{"compound": "samarium(III) telluride (Sm₂Te₃)", "space_group": "Pnma, no. 62", "system": "(013) surface", "method": "r2SCAN+rVV10", "remark": "about 1.0 eV more on a face of like energy; 4f levels left out", "electron affinity (semilocal DFT) [eV]": 4.44, "semi-local DFT ionization potential (IP) [eV]": 4.58}
{"compound": "MgNaAs", "space_group": "P4/nmm, no. 129", "system": "(001) surface", "method": "r2SCAN+rVV10", "electron affinity (semilocal DFT) [eV]": 1.35, "semi-local DFT ionization potential (IP) [eV]": 3.09}
{"compound": "ε-molybdenum trioxide", "system": "(001) surface", "method": "r2SCAN+rVV10", "electron affinity (semilocal DFT) [eV]": 6.56, "semi-local DFT ionization potential (IP) [eV]": 8.89, "lab value": "MoO3 (Pnma): electron affinity 6.4 eV, ionisation energy 9.5 eV"}
{"compound": "Al2GeTe", "space_group": "I-42d", "system": "(110) surface", "method": "r2SCAN+rVV10", "electron affinity (semilocal DFT) [eV]": 3.78, "semi-local DFT ionization potential (IP) [eV]": 5.07}
{"compound": "MoSc₂O₆", "space_group": "P4₂/mnm, no. 136", "system": "(110) surface", "method": "r2SCAN+rVV10", "electron affinity (semilocal DFT) [eV]": 5.14, "semi-local DFT ionization potential (IP) [eV]": 7.28}
{"compound": "liberite (lithium beryllium silicate)", "system": "(010) surface", "method": "r2SCAN+rVV10", "electron affinity (semilocal DFT) [eV]": 0.19, "semi-local DFT ionization potential (IP) [eV]": 7.08}
{"compound": "β-NaFeO2-type magnesium silicon nitride", "system": "(100) surface", "method": "r2SCAN+rVV10", "electron affinity (semilocal DFT) [eV]": 0.97, "semi-local DFT ionization potential (IP) [eV]": 5.72}
{"compound": "spinel zinc ferrite", "system": "(310) surface", "method": "r2SCAN+rVV10", "electron affinity (semilocal DFT) [eV]": 4.65, "semi-local DFT ionization potential (IP) [eV]": 5.95}
{"compound": "WHo₆O₁₂", "space_group": "R-3, no. 148", "system": "(0001) surface", "method": "r²SCAN", "remark": "4f levels left out", "electron affinity (semilocal DFT) [eV]": 3.01, "semi-local DFT ionization potential (IP) [eV]": 6.39}
{"compound": "orthorhombic indium monosulfide", "system": "(101) surface", "method": "r2SCAN+rVV10", "electron affinity (semilocal DFT) [eV]": 3.94, "semi-local DFT ionization potential (IP) [eV]": 5.35}
{"compound": "magnesium orthostannate (Mg₂SnO₄)", "space_group": "Imma, no. 74", "system": "(010) surface", "method": "r2SCAN+rVV10", "electron affinity (semilocal DFT) [eV]": 3.82, "semi-local DFT ionization potential (IP) [eV]": 6.04}
{"compound": "Sn2OI2", "space_group": "C2/m", "system": "(111) surface", "method": "r²SCAN", "electron affinity (semilocal DFT) [eV]": 3.59, "semi-local DFT ionization potential (IP) [eV]": 5.30}
{"compound": "bismuthyl nitrate (BiO(NO₃))", "space_group": "Aem2, no. 39", "system": "(100) surface", "method": "r2SCAN+rVV10", "electron affinity (semilocal DFT) [eV]": 5.15, "semi-local DFT ionization potential (IP) [eV]": 8.50}
{"compound": "Ti₄Sr₃RaO₁₂", "space_group": "Im-3m, no. 229", "system": "(211) surface", "method": "r2SCAN+rVV10", "remark": "from the mean of two faces 0.5 eV apart; about 1.7 eV less on a face of like energy", "electron affinity (semilocal DFT) [eV]": 4.07, "semi-local DFT ionization potential (IP) [eV]": 6.31}
{"compound": "BiAgSCl₂", "space_group": "Cmcm, no. 63", "system": "(021) surface", "method": "r2SCAN+rVV10", "electron affinity (semilocal DFT) [eV]": 4.74, "semi-local DFT ionization potential (IP) [eV]": 6.11}
{"compound": "rock salt barium polonide", "system": "(100) surface", "method": "r²SCAN", "electron affinity (semilocal DFT) [eV]": 2.58, "semi-local DFT ionization potential (IP) [eV]": 4.40}